First-principles data

* Ta₂Rh (I4/mcm), at the lattice parameters of Ta₂Co: DFT-r2SCAN ρ × λ parallel to the c axis 13.38 10⁻¹⁶ Ω m²
* Zr₄RhGe (I422): DFT-PBEsol ρ × λ parallel to the c axis 11.31 10⁻¹⁶ Ω m², νH 0.376, polycrystalline longitudinal sound velocity 4.862 km s⁻¹, S-wave velocity of the polycrystalline material 2.168 km s⁻¹, Debye temperature (elastic) 272.0 K